Calculations on the band of the Si-O stretch of OH bonded to Si (mixed with the antisymmetric Si-O stretch of OH bonded to Si; the higher in wavenumber of 2 such; 3 modes per cell) at the reacting site after the step O-H* + HfCl4 → O-HfCl3* + HCl on α-quartz SiO2(0001) with 9.7 geminal silanols per nm² (1.4 nm² cell) with GGA-PBEsol (remark: such values missed their lab check in r2SCAN+rVV10; the product may have lower forms) yield a harmonic wavenumber (intensity-weighted mean) of 949 cm-1.